First-principles data

Task: estimate the r2SCAN with half a core hole result for an O atom (neighbours Zn at 1.86 Å (which has 3 O), In at 2.04 Å (5 O), In at 2.10 Å (5 O); 3.3 Å from the defect) at an O vacancy (charge +2; the missing O was bonded to 2 In and 1 Ga; nearest metals In at 2.3 Å, Ga at 2.9 Å, In at 3.0 Å, Ga at 3.7 Å and Ga at 3.8 Å) in amorphous InGaZnO4 (1 eV broadening, energy scale calibrated to ZnO's measured peak) (remark: such values missed their lab check; a learned potential made the glass).
Answer: onset of the O K-edge absorption (where the cross-section reaches 0.25 Mb) 531.07 eV, centroid of the O K-edge absorption (over 528 to 548 eV) 538.42 eV, peak energy of the O K-edge absorption (1st of 4 peaks) 532.5 eV, peak energy of the O K-edge absorption (2nd of 4 peaks) 535.3 eV, peak energy of the O K-edge absorption (3rd of 4 peaks) 539.0 eV and peak energy of the O K-edge absorption (4th of 4 peaks) 543.8 eV